rhombohedral Cu3Ir2 (10-11) (No. 166), 6.9 Å thin film by hybrid DFT (HSE06) => computed electronic band gap 0.00 eV
tetragonal AuMgCa2 (No. 123) by sX-LDA => computed electronic band gap 0.00 eV
tetragonal K2RbH2F (110) (No. 139), 8.4 Å thin film by hybrid DFT (HSE06) => computed electronic band gap 3.67 eV
hexagonal Ga5BN6 (No. 189) by DD-r2SCANH => computed electronic band gap 3.49 eV